Calculated properties

According to r2SCAN meta-GGA, Sn at the Σ5 (001) twist grain boundary in fcc Rh (one solute atom per 0.72 nm²) (remark: this method missed its lab check) has a solute segregation energy to the lowest-energy site from a substitutional site in bulk Rh (negative if bound) of -0.54 eV.